Crystal & Method & Separation work [J m-2] & Shortest interatomic distance across the interface [angstrom] & Interfacial dipole [eV] \\
\hline
BaMgF4(010) (Cmc21)/CdGeAs2(110) (I-42d) interface & r2SCAN+rVV10 & 0.48 & 2.39 & -0.69 \\